Calculated properties

## amorphous In-Zn-O with In:Zn = 1:1, O atom (bonded to 4 In; 3.93 Å from the defect) at an O vacancy with one H 4.6 Å away (charge -1; as H on metal; the missing O was bonded to 3 In and 1 Zn; the metals nearest to the vacant site are In at 1.7 Å, In at 2.3 Å, In at 2.5 Å, In at 2.5 Å and Zn at 3.5 Å)
r2SCAN meta-GGA results
remark: such values missed their lab check; a learned potential made the glass; it may ionize in a larger cell; metals trap two of the electrons, and in HSE06 such forms are almost never as stable as charge +1
NQCC C_Q for ¹⁷O: -1.39 MHz
η_Q: 0.06

## NH2/H-terminated Si(100)-(2×1) (one of each per dimer, all NH2 on the same side of the dimer row), F atom (bonded to Cl; accepting an H bond from N; one of 3 alike) of intact adsorbed ClF3, coverage 0.85 per nm²
r2SCAN+rVV10 results
remark: at best metastable, as a reacted form is lower
F–Cl bond length: 1.83 Å
H-bond distance as acceptor, measured to the H on the donor N: 2.13 Å
height above the topmost non-hydrogen atom of the adsorbate-free surface: 0.0 Å

## an O vacancy with added S near the interface of HfO2/SiO2 on Si(001), 0.1 Å into the amorphous SiO2 from interface 1, the upper (001) face of Si against SiO2
TASK results
remark: one site in one model; shallow levels aren't counted; includes a wider rearrangement of the stack
defect charge stable across the Si bandgap: 0.00 e

## monoclinic HfO2 (P21/c), Nb on Hf's site next to interstitial F, charge 0, atom: F with 3 Hf at 2.14 to 2.46 Å and 6 O at 2.26 to 2.57 Å, part of the defect
r2SCAN ΔSCF results
remark: such values missed their lab check, which had only other elements
F 1s core-level binding energy shift relative to substitutional F on the O site in charge state +1: -2.01 eV
initial-state F 1s binding-energy shift with respect to the F_O defect with charge +1: -1.81 eV
F 1s XPS shift due to final-state effects (referenced to fluorine substituting for oxygen in the +1 charge state): -0.20 eV

## HfOF2 in the amorphous phase, ligand transfer F* + HCl → Cl* + HF, which hands Cl to a top Hf atom (originally bonded to 6 F), 1.39 nm² cell
r2SCAN+rVV10 results
remark: not checked against measurements; one site of one small amorphous model
adsorption energy before reaction (negative if bound): -0.58 eV
energy of reaction between the separated reactants and the separated products: 0.26 eV
energy of the adsorbed products relative to the separated reactants, before desorption: -0.11 eV
desorption energy (E_des) of the gas-phase product: 0.37 eV

## Si3H8 adsorbed on the CO-precovered Si-terminated NiSi2(111) surface (7.8 CO/nm²), 1.15 nm² cell
rev-vdW-DF2 results
remark: the surface itself rearranges; the layer rearranges into a lower form than its reference; an adsorbed state may be short-lived; the layer has a lower arrangement that the search missed; the layer is metastable
net Bader charge of the adsorbate: 0.06 e
adsorption-induced work function shift Δφ: -0.17 eV
highest harmonic wavenumber of the adsorbate: 2184 1/cm

## Ni3Si (trinickel silicide) (Pm-3m), bismuth incorporated on the silicon sublattice, rich limits set by the pure elements or spontaneous vacancies, ignoring other compounds
r2SCAN meta-GGA results
remark: not checked against measurements
heat of solution of bulk bismuth at the Ni-rich limit: 1.72 eV
heat of solution of bulk bismuth at the Si-rich limit: 3.46 eV

## β-Si3N4(0001) with 6.0 NH2/nm² and 6.0 NH/nm², band of the symmetric N-H stretch of NH2 bonded to Hf (the lower in wavenumber of 2 such; one mode per cell) at the reacting site after the step N-HfCl2(NH2)* + NH3 → N-HfCl(NH2)2* + HCl (earlier: HfCl4 binds at N-H and loses Cl as HCl, then NH3 replaces the grafted group's Cl with NH2, releasing HCl), 1.5 nm² cell
DFT (PBEsol) results
remark: not checked against measurements; the product may have lower forms; rough, from few k-points
I_IR per cell (in-plane, x + y): 0.9 km/mol

## MoF6 on Si0.5Ge0.5(100) with mixed Si–Ge dimers, OH on the Si end and H on the Ge end, on alternate sides of the row, coverage 0.82 per nm², reacted: split into MoF5 (on Ge) and F (on Si), 1 Mo-F bond opened
r2SCAN+rVV10 results
remark: not checked against measurements; one random arrangement of the alloy; other products may be lower
E_ads for reactive adsorption from the gas phase (negative if exothermic): -1.43 eV

## non-crystalline In–Ga–Zn oxide with [In]:[Ga]:[Zn] = 2:1:2, Zn atom (bonded to 4 O; 3.45 Å from the defect) at interstitial H (charge -1; as a hydroxyl; nearest metals Zn at 2.6 Å, In at 2.6 Å, In at 2.9 Å, In at 2.9 Å and In at 3.0 Å)
HSE06 on r2SCAN geometries results
remark: such values missed their lab check; a learned potential made the glass; it may ionize in a larger cell; metals trap two of the electrons, and in HSE06 such forms are almost never as stable as charge +1
zinc-67 quadrupolar coupling C_Q: 23.1 MHz

## coherent, periodic (111) multilayer of perovskite-phase CaTiO3 and CaHfO3, 2 and 2 cation planes in turn, stress-free, space group Pc, pseudocubic axes a ≤ b ≤ c, single domain at 0 K and fixed strain
r2SCAN+rVV10 with PBEsol's Born charges and ε∞ results
remark: this method missed its lab check; r2SCAN+rVV10 overestimates undoped CaTiO3's permittivity
smallest principal component of the static permittivity tensor: 51.8
middle eigenvalue of ε_static: 68.8
max. principal static k-value: 74.1

## alpha-Al2O3 (R-3c), Ge on Al's site next to Zr on Al's site, charge 0, atom: Zr with 6 O at 2.05 to 2.14 Å and 1 Ge at 2.55 Å, part of the defect
PBEsol ΔSCF on r2SCAN geometries results
remark: such values missed their lab check, which had only other elements
Zr 3d core-level binding energy shift relative to substitutional Zr on the Al site in charge state +1: -1.83 eV

## α-cristobalite SiO2(101) with 4.9 single silanols per nm², band of the bend of CH bonded to two C and Hf (the highest in wavenumber of 4 such; 2 modes per cell) at the reacting site after the step O-H* + Hf(MeCp)2Me(OMe) → O-Hf(MeCp)2Me* + MeOH, 1.6 nm² cell
rev-vdW-DF2 results
remark: not checked against measurements; the product may have lower forms
per-cell infrared absorption intensity for light polarized normal to the surface: 3.0 km/mol

## clean Ru(0001), band of the Si-F stretch of F bonded to Ru and Si (mixed with the Si-F stretch of F bonded to Si; one mode per cell) at the reacting site before the step F* + SiF3* → SiF4 (earlier: SiF4 dissociates at its bond to F), 1.0 nm² cell
r2SCAN+rVV10 results
remark: not checked against measurements
per-cell infrared absorption intensity for light polarized normal to the surface: 24 km/mol

## clean monoclinic ZrO2(-111) surface, ligand transfer O* + BBr3 → O-BBr2* + Br*, which hands Br to a top Zr atom (originally bonded to 6 O), 1.33 nm² cell
HSE06-D3(BJ)//r2SCAN+rVV10 results
remark: not checked against measurements
adsorption energy before reaction (negative if bound): -3.45 eV

## amorphous In-Zn-O with In:Zn = 5:1, In atom (bonded to 6 O; 3.67 Å from the defect) at an O vacancy holding one H (charge +1; as H on metal; the missing O was bonded to 2 In and 1 Zn; nearest metals Zn at 1.9 Å, In at 2.2 Å, In at 2.6 Å, Zn at 2.7 Å and In at 3.3 Å)
r2SCAN meta-GGA results
remark: not checked against measurements; a learned potential made the glass; includes a lasting rearrangement of the glass; without the cell's charged background, about 0.2 eV higher per unit of positive charge; with the core hole its sign may differ
initial-state In 1s core-level shift (CLS) from the mean In binding energy in the defect-free film: -0.12 eV
In 1s binding energy shift in the initial-state approximation, relative to the same atom without the defect: -0.01 eV

## amorphous In-Ga-Zn oxide (In:Ga:Zn = 1:3:2), O atom (bonded to 2 Ga and 1 Zn; 3.24 Å from the defect) at interstitial H (charge +1; as a hydroxyl; nearest metals Zn at 2.2 Å, Zn at 2.4 Å, In at 2.6 Å, Zn at 2.6 Å and Ga at 2.9 Å)
LAK on r2SCAN geometries results
remark: such values missed their lab check; a learned potential made the glass
NQCC C_Q for ¹⁷O: 4.61 MHz

## nitrogen-containing SiO2 on the ±(0001) surfaces of 4H-SiC, C atom (bonded to 1 H at 1.09 Å and 3 Si at 1.84 to 1.95 Å; bonded to the added H; 0.8 Å into the 4H-SiC from the interface at the C face (000-1) of 4H-SiC) at interstitial H (charge -1; 0.2 Å into the amorphous SiO2 from the interface at the C face (000-1) of 4H-SiC) in a stack
HSE06 ΔSCF results
remark: atoms' shifts narrowly missed their lab check; one small model of the interface; atoms move off their sites
XPS binding-energy shift of C 1s from the same atom's defect-free value: -2.51 eV

## Tl-doped Si3Ge (P-4m2, 2.08% of Si sites substituted, 7.5×10²⁰ cm⁻³), ordered alloy, periodic array of neutral dopants, site beside 2 Si and 2 Ge, at the undoped r2SCAN lattice, site symmetry mm2, no spin-orbit coupling
HSE06 on r2SCAN geometries results
remark: not checked against measurements; another form is close in energy, and other methods may prefer it
shift of the lowest VBM sublevel (doped − undoped): -0.712 eV
weight of the lowest split VBM level in the spectral function: 8 %
valence band edge shift due to doping (second split component from the bottom): 0.187 eV
spectral weight of the second-lowest VBM-derived level: 44 %
shift on doping of the third-lowest level of the split valence band edge: 0.289 eV
spectral weight of the third-lowest level of the split top of the valence band: 40 %

## amorphous In-Ga oxide (In:Ga = 1:1), O atom (neighbours Ga at 1.88 Å (which has 5 O), Ga at 1.92 Å (3 O), In at 2.08 Å (5 O); 3.23 Å from the defect) at an O vacancy with one H 3.2 Å away (charge -1; as H on metal; the missing O was bonded to 1 In and 2 Ga; the metals nearest to the vacant site are In at 1.7 Å, Ga at 1.7 Å, Ga at 2.2 Å, Ga at 2.6 Å and Ga at 3.5 Å)
HSE06 ΔSCF on r2SCAN geometries results
remark: not checked against measurements; a learned potential made the glass; metals trap two of the electrons, and in HSE06 such forms are almost never as stable as charge +1; includes a lasting rearrangement of the glass; without the cell's charged background, about 0.2 eV higher per unit of positive charge
O 1s core-level binding energy shift relative to the O average in the defect-free film: -0.51 eV

## non-crystalline In–Ga–Zn oxide with [In]:[Ga]:[Zn] = 1:3:6, Zn atom (bonded to 4 O at 1.89 to 2.10 Å) (the lower in coupling of 2 such), defect-free, quenched sample 8
r2SCAN meta-GGA results
remark: such values missed their lab check; a learned potential made the glass
zinc-67 quadrupolar coupling C_Q: -18.9 MHz
η_Q: 0.64

## AlAs (aluminum arsenide), defect pair of oxygen incorporated on the arsenic sublattice and carbon incorporated on the arsenic sublattice, charge 0, Cs symmetry, atom: the defect's C, with 4 Al as neighbours
r2SCAN meta-GGA results
remark: further local modes may be missing
Einstein wavenumber ν̃_E in the stiffest direction with the remaining atoms held fixed: 632 1/cm
middle principal Einstein frequency of the atom with the rest of the lattice held fixed: 558 1/cm
lowest principal Einstein frequency of the atom with the rest of the lattice held fixed: 528 1/cm

## Zn at the Σ5 (310)[001] symmetric tilt grain boundary in fcc Ir, 1.07 solute atoms per nm²
r2SCAN meta-GGA results
remark: this method missed its lab check
segregation energy at the most favorable segregation site, referenced to the lowest-energy bulk Ir site (negative means segregation is favorable): -0.31 eV

## Si dangling bond (backed by three N) with the Si replaced by As, near the interface of Si3N4 on the polar faces of GaN, 1.0 Å into the amorphous Si3N4 from interface 2, the N face, (000-1), of GaN against Si3N4
HISS results
remark: one site in one model; shallow levels aren't counted; includes a wider rearrangement of the stack
stable charge state q at E_F = E_V (GaN): 1 e
most stable defect charge when the Fermi energy is at the bottom of the GaN conduction band: -2 e

## monoclinic gallia, sodium incorporated on the gallium sublattice, on the Ga site with 6 O neighbours at a mean 2.00 Å, net spin 2 μB at charge +2 and 1 μB at charge +1
DD-r2SCAN results
E(+2/+1) - E_VBM: 1.30 eV
E_CBM - E(+2/+1): 4.25 eV

## bare C54-phase TiSi2(001), Cl atom (in Cl3W; bonded to W) of reacted WCl6 (split into Cl3W (on Si and Ti) and 3 × Cl (on Ti)), coverage 0.64 per nm²
r2SCAN ΔSCF on r2SCAN+rVV10 geometries results
remark: its lab check passed, but had no case like this; the thin slab distorts; the surface is metastable, as it has a lower form; other products may be lower; a charge-transfer final state, so the main line may lie higher
Cl 2p3/2 core-level binding energy relative to E_F (calibrated against one experimental peak): 197.75 eV

## reaction Co(iPr-dad)2* → Co(iPr-dad)* + iPr-dad* on Co/Si-terminated CoSi(100) precovered with 5.1 Cl per nm², 1.56 nm² cell, iPr-dad: 1,4-diisopropyl-1,4-diazabutadiene
RPBE//rev-vdW-DF2 results
remark: the barrier may be far too high, as the path may not begin at the reactant's lowest pose; the surface itself rearranges; the layer rearranges into a higher form than its reference, and a lower one may exist; a lower path may have been missed; DFT didn't follow the whole path; the reactant is unbound in this method, so this means little
activation energy (E_a) relative to the adsorbed reactant state: 3.47 eV

## A-lanthanum(III) oxide, defect pair of a lanthanum vacancy defect and nitrogen incorporated on the oxygen sublattice, charge -3, spin 1/2, on the O site with 6 La at a mean 2.73 Å, about C1 symmetry, nucleus: O with 4 La at 2.36 to 2.44 Å, 4.72 Å from the atom with the most spin
r2SCAN on HSE06 geometries results
remark: in a test radical the isotropic part was over 25% off the all-electron value
¹⁷O hyperfine coupling (A_xx + A_yy + A_zz)/3: -10.9 MHz
anisotropic ¹⁷O hyperfine coupling constant b (A∥ = a + 2b): -3.93 MHz

## reaction Al(CH3CH(CH2)CH3)(dmap)* → Al(CH3CH(CH2)CH3)* + dmap* on Al/Cu-terminated η2-CuAl(001) (axes b < c < a), dmap: 1-dimethylamino-2-propoxide
rev-vdW-DF2 results
remark: this method missed its lab check; DFT didn't follow the whole path
activation energy (E_a) relative to the adsorbed reactant state: 1.42 eV

## clean Co(0001), surface Co atom (bonded to 9 Co, and to Ti of the adsorbate; 0.1 Å below the adsorbate-free surface's top heavy atom; one of 2 alike) beside the adsorbed product of the step TiCl3* → TiCl2* + Cl* (earlier: TiCl4 dissociates at its bond to Cl), coverage 1.19 per nm²
r2SCAN ΔSCF on r2SCAN+rVV10 geometries results
remark: its lab check passed, but had no case like this; its calibration, in a metal, may not carry over; the product may have lower forms; about the mean of a spin-split line
Co 2p3/2 core-level binding energy relative to E_F (calibrated against one experimental peak): 778.51 eV

## α-AlF3(01-12) at its sixfold-coordinated site, reaction Al(CH3CN)* + CH3CN(g) → Al(CH3CN)2* at a top Al atom (originally bonded to 6 F), 1.92 nm² cell
r2SCAN+rVV10 results
remark: not checked against measurements; a state may be metastable
energy of reaction for ligand uptake: 0.21 eV

## InAlP2 (P-4m2), interstitial Fe
r2SCAN with HSE06 band edges results
remark: a lower state may be missing
lowest stable charge state q: 0.00 e